Simulation summary

WC predicts that Ag_Zn in tetragonal Ru₂ZnAl₃ (P4/mmm, no. 123) (1 of 4 replaced) (remark: doubtful) has a density of states N(E) averaged over approximately EF ± 0.4 eV of 0.326 states/eV per atom. PBEsol gives Ni_Zn in orthorhombic CrPd₆Zn (Pmmm, no. 47) (1 of 4 replaced) a lattice constant a of 3.840 Å, a unit-cell edge length b of 3.841 Å, a lattice parameter c of 7.648 Å, an average distance from the dopant site to its 12 nearest neighbors of 2.707 Å and a volume change per atom of -0.482 %. LDA gives tetragonal Hf₄CN (I4₁md, no. 109) a theoretical E_gap of 0.00 eV. HSE06 gives Pb substituting for Sc (site 2 of 2) in LaY3Sc4O12 (Pm) (1 in 8) a theoretical largest Eg near the Fermi energy of 2.197 eV, a theoretical HOMO-LUMO gap of 0.792 eV, a total magnetization of the cell of 1 μB and a highest spin magnetic moment among all atomic sites of 0.221 μB. LDA gives a (1 1 0)-oriented tetragonal ZrPdAg surface (I4mm, no. 107) (12.3 Å thick film) a theoretical E_gap of 0.00 eV. AM05 predicts that monoclinic Ga₆N₅Sb (Pm, no. 6) has a density of states N(E) averaged over approximately EF ± 0.4 eV of 0.119 states/eV per atom. LAK gives a (112̄0)-oriented rhombohedral LiMgH₃ surface (R3̄, no. 148) (9.9 Å thick film) (remark: doubtful: it includes the strain energy of another functional's geometry) a surface energy of 0.63 J m-2. PET-OMAD-S (machine-learned potential) gives the (10-10) surface of La6GaSn2 (P-62m) (7.1 Å film) a surface energy of 0.71 J m-2. HSE06 gives a (0 1 0)-oriented monoclinic Sc₆Se₅S surface (C2/m, no. 12) (5.7 Å thick film) a density of states N(E) averaged over approximately EF ± 0.2 eV of 0.420 states/eV per atom. r2SCAN gives Cu_Hf (6-fold site) in tetragonal Hf₃Si₂ (P4/mbm, no. 127) (1 of 18 replaced) a density of states N(E) averaged over approximately EF ± 0.4 eV of 0.561 states/eV per atom. PET-OMat-S (machine-learned potential) predicts that Au_Be in tetragonal ordered BeZnS₀.₅Te₁.₅ (P4̄m2, no. 115) (1 of 8 replaced) has a substitution energy of 1.05 eV. HSE06 predicts that LiCu2AgCl4 (I-4) has a calculated density of 3.620 g/cm3, a mean nearest-neighbour (NN) spacing of 2.396 Å, a lattice constant a of 5.628 Å, a lattice parameter c of 11.12 Å, an average bond length from Ag to its 4 closest atoms of 2.600 Å and an average bond length from Cu to its 4 closest atoms of 2.365 Å.